r²SCAN+rVV10 predicts that a dimolybdenum nitride (001)/molybdenum trioxide (100) junction (remark: this method failed a lab check: work of separation) has a work per unit area to separate the interface into two free surfaces of 1.68 J/m².
r²SCAN+rVV10 predicts that a thallium tetrafluoroaluminate (001)/bismuth germanate (100) junction has a work per unit area to separate the interface into two free surfaces of 0.193 J/m², a closest atomic contact across the interface of 2.85 Å and an interfacial dipole of -0.200 eV.
r²SCAN+rVV10 with HSE06 band edges gives germanium monosulfide (100)/RbHoO2(10-11), lattice match 4 (remark: 4f levels left out) a valence band offset (GeS relative to RbHoO2) of 0.149 eV and a conduction band offset (GeS relative to RbHoO2) of -3.23 eV.
r²SCAN+rVV10 predicts that Fm-3m Au(111) on Fm-3m YN(100) has a closest atomic contact across the interface of 2.37 Å and an interfacial dipole of 2.26 eV.
r²SCAN with hybrid band edges gives a Nb0.6Si0.4O2.3/4H-SiC stack (remark: a learned potential made the glass) a valence band offset (4H-SiC relative to Nb0.6Si0.4O2.3) of 2.66 eV.
r²SCAN with hybrid band edges predicts that an Al0.5P0.5O1.71N0.19/gallium nitride stack (remark: a learned potential made the glass) has a valence band offset (GaN relative to Al0.5P0.5O1.71N0.19) of 1.48 eV.
r²SCAN+rVV10 predicts that Fm-3m CaF2(110) on I-4 ZnAl2Se4(100) has a work per unit area to separate the interface into two free surfaces of 0.146 J/m², a closest atomic contact across the interface of 3.08 Å and an interfacial dipole of -0.114 eV.
r²SCAN+rVV10 gives Pnma BaCeO3(010) on P-4m2 InGaSb2(001) [zincblende (100)] a work per unit area to separate the interface into two free surfaces of 1.01 J/m², a closest atomic contact across the interface of 1.86 Å and an interfacial dipole of -2.66 eV.
r²SCAN+rVV10 predicts that a BaMoO3(100)/BaPd(010) junction has a work per unit area to separate the interface into two free surfaces of 1.66 J/m², a closest atomic contact across the interface of 2.67 Å and a contact potential difference (CPD) of 1.09 eV.
r²SCAN+rVV10 predicts that a scandium(0001) coating on potassium chloride (001) (remark: this method failed a lab check: a work of adhesion's change between two substrates) has a reversible work per unit area to separate the interface into two free surfaces of 0.370 J/m², a work of adhesion (limited to the metal's work of cohesion) of 0.372 J/m² and an angle of contact of 139 deg.
r²SCAN+rVV10 with HSE06 band edges gives vanadium nitride (100) deposited on lanthanum lutetium oxide (100) (remark: this method failed a lab check: a barrier's change between two metals on one substrate) an n-type Schottky barrier height of 3.04 eV and a p-type Schottky barrier height of 3.51 eV.
GGA-PBEsol predicts that Sc6Fe2Pb (Immm) has a volume per atom of 20 A^3/atom.
r²SCAN+rVV10 with HSE06 band edges gives Fm-3m Au(111) on C2/c Lu2SiO5(11-1) (remark: this method failed a lab check: a barrier's change between two metals on one substrate) an n-type Schottky barrier height of 3.40 eV and a p-type Schottky barrier height of 3.11 eV.
r²SCAN+rVV10 predicts that a titanium(0001)/trigonal lanthanum oxide (0001) junction has a closest atomic contact across the interface of 2.01 Å and an interfacial dipole of 2.63 eV.
r²SCAN predicts that beryllium deposited on In2AsP(001) has an interfacial energy γ of 1.44 J/m².
r²SCAN+rVV10 gives Pm-3m PdCu3(100) on Pnma SrH2(100) a closest atomic contact across the interface of 1.67 Å and an interfacial dipole of 1.64 eV.
r²SCAN+rVV10 with HSE06 band edges predicts that the 2D heterostructure CH/zirconium disulfide (remark: unreliable, as it has next to no gap) has a conduction band offset (CH relative to ZrS2) of 3.43 eV.
r²SCAN+rVV10 with HSE06 band edges gives YOI on InSe a conduction band offset (YOI relative to InSe) of 1.65 eV.
r²SCAN+rVV10 with HSE06 band edges gives gallium arsenide (110)/tin monoxide (001) a valence band offset (GaAs relative to SnO) of -0.0468 eV and a conduction band offset (GaAs relative to SnO) of 1.02 eV.
r²SCAN+rVV10 predicts that a scandium trialuminide (100)/germanium nitride (10-10) junction, lattice match 2 (remark: this method failed a lab check: work of separation) has a work per unit area to separate the interface into two free surfaces of 2.58 J/m².
r²SCAN+rVV10 predicts that P42/mnm RuO2(101) on P21/c ZrO2(110) has a closest atomic contact across the interface of 2.04 Å and an interfacial dipole of 0.769 eV.
r²SCAN+rVV10 gives I41md NbAs(103) on Pnma NiGe(101) a work per unit area to separate the interface into two free surfaces of 2.56 J/m², a closest atomic contact across the interface of 2.25 Å and a contact potential difference (CPD) of 0.145 eV.
r²SCAN+rVV10 gives P6422 TaSi2(10-10) on Pnma YF3(111) (remark: this method failed a lab check: work of separation) a work per unit area to separate the interface into two free surfaces of 1.29 J/m².
HSE06 + spin-orbit coupling predicts that the gallium arsenide/InxGa1−xP (x = 0.25) heterojunction, strained to GaAs (001) has a conduction band offset (In0.25Ga0.75P relative to GaAs) of 0.247 eV, a valence band offset (GaAs relative to In0.25Ga0.75P) of 0.367 eV, a calculated band gap of GaAs of 1.30 eV and a calculated band gap of In0.25Ga0.75P of 1.92 eV.
r²SCAN predicts that ruthenium deposited on silicon(110) has an interfacial energy γ of -0.0716 J/m².
r²SCAN+rVV10 gives Pnma Ni2Si(101) on I-42d CuInSe2(110) a closest atomic contact across the interface of 2.37 Å and an interfacial dipole of 0.468 eV.
r²SCAN+rVV10 predicts that a dinickel boride (211)/ruthenium dioxide (110) junction has a work per unit area to separate the interface into two free surfaces of 2.57 J/m², a closest atomic contact across the interface of 1.39 Å and a contact potential difference (CPD) of -0.197 eV.
r²SCAN+rVV10 predicts that Fm-3m NiSi2(110) on P63mc GaN(11-20) (remark: this method failed a lab check: work of separation) has a work per unit area to separate the interface into two free surfaces of 1.52 J/m².
r²SCAN predicts that CaNi2P2 (I4/mmm) has a W_adh with Cu(111) (DFT, r²SCAN) of 1.62 J/m², a r2SCAN interface energy with Cu(111) of 0.92 J/m² and a wetting ratio with the copper (111) surface calculated using the r²SCAN meta-GGA of 0.515.
r²SCAN+rVV10 predicts that a LaAsTe(001)/magnesium aluminate (100) junction has a closest atomic contact across the interface of 2.32 Å.
r²SCAN+rVV10 predicts that NbFe4Au (F-43m) has a volume per atom of 13 A^3/atom.
r²SCAN+rVV10 with HSE06 band edges gives Ba2HfS4(001)/Zr3GeO8(001) a valence band offset (Ba2HfS4 relative to Zr3GeO8) of 2.21 eV and a conduction band offset (Ba2HfS4 relative to Zr3GeO8) of -1.88 eV.